Calculated properties

| Crystal | Symmetry | Functional | Result |
|---|---|---|---|
| In2GaAlSb4 | P3m1 | PBEsol | formation energy -0.07 eV/atom |
| BN | Fmm2, No. 42 | rVV10 | energy relative to the P-6m2 structure 1.97 meV/atom |